Within r2SCAN, a Ga atom (bonded to 4 O; 2.63 Å from the defect) at an O vacancy (charge +2; the missing O was bonded to 1 In, 1 Ga and 2 Zn; nearest metals In at 2.4 Å, Zn at 2.4 Å, Ga at 2.6 Å, Zn at 3.0 Å and Zn at 3.2 Å) in a-InGaZnO₄ obtained at a quenching rate of 270 K ps⁻¹ (remark: not checked against measurements; a learned potential made the glass; without the cell's charged background, about 0.2 eV higher per unit of positive charge; with the core hole its sign may differ) is found to have an initial-state Ga 1s binding-energy shift (relative to its element's mean in the defect-free film) of 0.04 eV and an initial-state Ga 1s binding-energy shift (relative to the same atom without the defect) of 0.18 eV.

The reaction O-H* + MoCl5 → O-MoCl4* + HCl at a full inhibitor layer of acetic acid (bound by AcOH + OH* → C2H3O2* + H2O; 3.4 per nm²) on OH-terminated amorphous SiO₂ (4.1 OH nm⁻²) (supercell area 1.45 nm², p_gas = 10 Pa) was studied in transition-state theory on HSE06-D3(BJ)//r²SCAN+rVV10 (remark: not checked against measurements; one patch of a glass that a learned potential made; the slab has a lower form; with estimated vibrations), where its log10 of the rate constant of the reaction from the adsorbed state in s⁻¹ (400 °C) equals -6.2.